DFT results

## InGaZnO4 (IGZO) (P2/m), aluminum–fluorine defect pair (Al_Ga–F_i), Ga and Zn ordered in rows, charge +2, spin 3/2, about C1 symmetry, nucleus: Zn with 4 O at 1.94 to 2.00 Å, 4.23 Å from the atom with the most spin
r²SCAN on HSE06 geometries results
remark: the isotropic part lacks core polarization
⁶⁷Zn isotropic hyperfine interaction A_iso: -7.34 MHz
⁶⁷Zn anisotropic hyperfine constant b (A∥ = a + 2b): 0.71 MHz

## ZnO (zinc oxide), substitutional carbon on the oxygen site (C_O), charge -1, spin 1/2, about C1 symmetry, nucleus: Zn with 1 C at 1.95 Å and 3 O at 1.98 to 2.04 Å, 1.95 Å from the atom with the most spin
r²SCAN on HSE06 geometries results
remark: rough, as it's sensitive to the k-mesh; the isotropic part lacks core polarization
⁶⁷Zn isotropic hyperfine interaction A_iso: 18.3 MHz
⁶⁷Zn anisotropic hyperfine constant b (A∥ = a + 2b): 5.41 MHz

## Si (silicon), zinc–copper defect pair (Zn_Si–Cu_i), charge +1, spin 1, about C3v symmetry, nucleus: Zn with 4 Si at 2.27 to 2.56 Å and 1 Cu at 2.34 Å, part of the defect, 2.55 Å from the atom with the most spin
DD-PBE0 on HSE06 geometries results
remark: the ground state is unsure; probably depends on the cell's size; rough, as it's sensitive to the k-mesh; the isotropic part lacks core polarization
⁶⁷Zn isotropic hyperfine interaction A_iso: -5.05 MHz
⁶⁷Zn anisotropic hyperfine constant b (A∥ = a + 2b): -2.99 MHz